Calculated properties

- Ti3LiO6 (R3), neutral titanium vacancy (V_Ti) (site 2 of 3), 40-atom cell, from the pure elements: MACE-MPA-0 (machine-learned potential) defect formation energy 3.22 eV
- Ti2ZrHf3S4Se8 (P1): DFT (r2SCAN) (remark: doubtful: the cell may not be fully relaxed) hole mass (harmonic mean over directions) 0.543 m_e
- CuPdHf, (110) slab, about 7 Å thick: DFT (LDA) work function 4.52 eV
- NbW2AlN4 (Pm), neutral N vacancy (site 1 of 4), 32-atom cell: r²SCAN-L (remark: doubtful: the average over energy may be far from the value at the Fermi level itself, and can even change the other way) density of states within about 0.4 eV of the Fermi level 0.391 states/eV per atom
- AlGaAsSb (P3m1), neutral aluminum vacancy (V_Al) (next to 3 As and 1 Sb), 36-atom cell, from the pure elements: DFT-PBEsol defect formation energy 2.87 eV
- AuRbS2 (Cmcm): DFT-PBEsol shear modulus (Hill average) 7.24 GPa, Young's modulus (Hill average) 19.16 GPa, Poisson's ratio (Hill average) 0.323, longitudinal speed of sound in a polycrystal 2.545 km/s, transverse speed of sound in a polycrystal 1.301 km/s
- WNbS2Te2, chlorine substituting for sulfur (Cl_S) (next to 2 Nb and 1 W) in a sheet, 1 in 12: hybrid DFT (HSE06) (remark: doubtful: the cells may differ in a second way, such as a distortion that only some of them made, so their differences needn't come from the stated change) substitution energy -0.37 eV
- (110) Pt8Mg surface (I4/mmm), 11.7 Å film: hybrid DFT (HSE06) density of states within about 0.2 eV of the Fermi level 0.678 states/eV per atom